| compound | case | functional | remark | result |
|---|---|---|---|---|
| substitutional magnesium impurity at the Σ5 (210)[001] symmetric tilt grain boundary in face-centered cubic copper | GB doped with 1 Mg per 0.14 nm², tension along z (GB normal) at 0 K, εxx = εyy = 0, 30-site bicrystal, min. width 3.6 Å, inter-GB distance 12 Å, εzz referred to the undoped bicrystal length, σzz > 0 for tension | DFT (PBEsol) | - | normal stress (at 0% strain) -6.6 GPa; normal stress (at 3% strain) -0.8 GPa; normal stress (at 6% strain) 4.1 GPa; normal stress (at 9% strain) 8.3 GPa; normal stress (at 12% strain) 11.4 GPa; normal stress (at 15% strain) 12.9 GPa |
| substitutional thorium impurity at the Σ5 (210)[001] symmetric tilt grain boundary in face-centered cubic iridium | GB doped with 1 Th per 0.17 nm², tension along z (GB normal) at 0 K, εxx = εyy = 0, 30-site bicrystal, min. width 3.9 Å, inter-GB distance 13 Å, εzz referred to the undoped bicrystal length, σzz > 0 for tension | RPBE | not fully relaxed | normal stress (at 24% strain) 13.1 GPa |
| perfect crystal of hcp Ru | minimal cell that admits no slip, under tension along the (11-22) plane normal at 0 K, no transverse strain or shear, positive stress means tension | DFT (PBEsol) | - | normal stress (at 30% strain) 45.9 GPa |